Computed values

## KYAu₂Al₂ [Cm, monoclinic]
PBE results
mean distance from the Y site to its 16 nearest neighbours: 3.438 Å